Calculated properties

1. hexagonal GaN, nearest-neighbor Cd(Ga)–As(N) pair, charge +1, atom: As with 3 Ga at 2.29 to 2.30 Å and 1 Cd at 2.46 Å, part of the defect: r²SCAN ground-state Bader charge of As -0.53 e
2. ZrSiO4 (I41/amd), Al on Si's site next to Al on Si's site, charge -1, spin 1/2, about Cs symmetry, nucleus: O with 1 Al at 1.81 Å and 2 Zr at 2.22 to 2.34 Å, with the most spin: HSE (remark: this charge is never the stable one) smallest-magnitude principal value of the ¹⁷O hyperfine tensor 75.6 MHz, oxygen-17 hyperfine interaction tensor eigenvalue with the middle absolute value 77.8 MHz, ¹⁷O principal hyperfine coupling constant (largest in magnitude) -292 MHz, core contribution to the ¹⁷O Fermi contact term 104 MHz
3. the product complex of the gas-phase protolysis Ta((CH3)3CN)(N(CH3)2)3 + (CH3)2NNH2 → Ta(CH3N(CH3)NH)((CH3)3CN)(N(CH3)2)2 + HN(CH3)2, singlet: ωB97M-V//ωB97X-D3(BJ) (remark: not checked against measurements) ΔH_298 with respect to the isolated reactants -73.0 kJ/mol
4. 4H-CSi, nearest-neighbor P(Si)–Cl(C) pair, 4H polytype, charge +1, Cs symmetry, local vibrational mode: the 3rd highest of 3, mostly of atoms other than the defect's P, in a phonon gap: r²SCAN (remark: its lab check passed, but had no case like this) harmonic vibrational frequency 672 1/cm, harmonic wavenumber for ¹²C → ¹³C isotopic substitution at a site 1.81 Å from the P atom of the defect 656 1/cm
5. gas-phase dissociative ionization e⁻ + VCl3(OSiMe3) → VCl3 + OSiMe3⁺ (rearranged) + 2 e⁻: PBE0-D3(BJ)//ωB97X-D3(BJ) (remark: not checked against measurements) thermochemical threshold at 0 K 9.96 eV
6. A-type La2O3, nearest-neighbor Zr(La)–N(O) pair, charge +3, spin 1/2, on the O site with 4 La at a mean 2.39 Å, about C1 symmetry, nucleus: O with 1 N at 1.36 Å and 5 La at 2.61 to 2.94 Å, 1.36 Å from the atom with the most spin: HSE net p-electron spin within the atom's projector augmented-wave sphere 0.178 electrons
7. amorphous InGaZnO4, reaction Zn-O + H2 → Zn-H + H-O of one molecule with one Zn-O bond, lowest found in a search over such bonds: r2SCAN+rVV10 (remark: barely checked against measurements; a learned potential made the glass; probably about 0.2 eV too low, to judge by coupled cluster on molecules; the search is unsure in glasses with a metal; reducing the cations instead may be far more favourable) ETS (vs. free gas + empty glass) 0.80 eV
8. the gas-phase dissociation Pd(OH)(hfac) → Pd(OH) + hfac, hfac: hexafluoroacetylacetonato: B2GP-PLYP-D3(BJ)//ωB97X-D3(BJ) (remark: not checked against measurements) bond dissociation energy (BDE) at 0 K 3.20 eV
9. AlOs (Pm-3m), isolated 1.06 nm thick (110) slab, 5-atomic-layer-thick film: RPBE on rescaled r2SCAN geometries electronic density of states at the Fermi energy, N(EF) 0.973 states/(eV atom)
10. the gas-phase ligand exchange PtF6 + SiCl4 → PtClF5 + SiCl3F: PBE0-D3(BJ)//ωB97X-D3(BJ) (remark: not checked against measurements; strong spin-orbit coupling is left out) enthalpy of reaction at 298 K -126.7 kJ/mol
11. surface reaction SiH3Cl* ⟶ SiH2Cl* + H* over Si-terminated MnP-type RhSi (011) (b < a < c) bearing 12.6 Si per nm² of precoverage, slab cell with a surface area of 1.58 nm²: harmonic transition-state theory on RPBE//rev-vdW-DF2 (remark: the search may have missed a lower arrangement of the layer) log10(k_rev/s⁻¹) at 300 °C, per site at unit coverages 2.6, base-10 logarithm of the reactive sticking coefficient at 300 °C -8.6
12. a-InGaO (In:Ga = 2:1), Ga atom (bonded to 6 O; 3.72 Å from the defect) at an O vacancy holding one H (charge +1; as H on metal; the missing O was bonded to 2 In and 2 Ga; nearest metals In at 1.9 Å, Ga at 2.0 Å, In at 2.1 Å, Ga at 2.9 Å and Ga at 3.6 Å): r²SCAN (remark: not checked against measurements; a learned potential made the glass; includes a lasting rearrangement of the glass; without the cell's charged background, about 0.2 eV higher per unit of positive charge; with the core hole its sign may differ) Ga 1s binding energy shift without final-state effects, relative to the Ga average in the defect-free film 0.12 eV, defect-induced initial-state shift in the Ga 1s binding energy of the same atom 0.01 eV